Simulation summary

gaseous SnH2F2⁺, doublet, cation of: difluorodihydridotin; ωB97X-D3(BJ); H-Sn-H angle: 103 degrees